Crystal; Symmetry; Case; Functional; Stiffness of the softest long-wavelength acoustic mode at a tensile strain of 6% [GPa]; Stiffness of the softest long-wavelength acoustic mode at a tensile strain of 9% [GPa]
cobalt; P63/mmc, no. 194; in uniaxial strain normal to (0001), lateral lattice held; PBEsol; 70.4; 54.0